First-principles data

* yttrium ruthenium germanide (Y₃Ru₂Ge) [P4/mmm, no. 123]: r2SCAN meta-GGA formation enthalpy -0.49 eV/atom
* V-Mo compound V₅Mo [C2/m, no. 12]: r2SCAN meta-GGA formation enthalpy -0.06 eV/atom
* Ti₄C₃N [Pm3̄m, no. 221]: r2SCAN meta-GGA formation enthalpy -1.26 eV/atom
* C₉H₁₀BF₄NO₂ [P1̄, no. 2]: r2SCAN+rVV10 formation enthalpy -0.81 eV/atom
* La-Zn-Pb compound La₂Zn₅Pb [Cmcm, no. 63]: r2SCAN meta-GGA formation enthalpy -0.47 eV/atom
* calcium scandium selenide (CaSc₂Se₄) [Cmcm, no. 63]: r2SCAN meta-GGA formation enthalpy -2.04 eV/atom
* Ba-Mg compound BaMg₄ [I4/mmm, no. 139]: r2SCAN meta-GGA formation enthalpy 0.00 eV/atom
* magnesium bismuth antimonide (Mg₆Bi₃Sb) [Cmc2₁, no. 36]: r2SCAN+rVV10 formation enthalpy -0.30 eV/atom
* Ru-Ir compound Ru₃Ir [Pmmn, no. 59]: r2SCAN meta-GGA formation enthalpy -0.06 eV/atom
* sodium nickel selenide (Na₂Ni₃Se₄) [Fmmm, no. 69]: r2SCAN meta-GGA formation enthalpy -0.62 eV/atom
* Ba₂CuZnFe₂F₁₄ [C2/c, no. 15]: r2SCAN+U formation enthalpy -3.01 eV/atom
* La-Ni-Cu-Ga compound LaNiCuGa [R3m, no. 160]: r2SCAN meta-GGA formation enthalpy -0.43 eV/atom